Simulation summary

When intact adsorbed SiH2(NHtBu)2 on Ru(0001), with a full layer of H in fcc hollows (coverage 0.63 per nm²) is calculated with r2SCAN on r2SCAN+rVV10 geometries (remark: at best metastable, as a reacted form is lower), the work function with the adsorbate present is 4.19 eV.

When intact adsorbed H2S on bare cubic TaN(100), distorted (coverage 0.65 per nm²) is calculated with r2SCAN on r2SCAN+rVV10 geometries (remark: the thin slab distorts; the surface is metastable, as it has a lower form; at best metastable, as a reacted form is lower), the work function with the adsorbate present is 3.02 eV.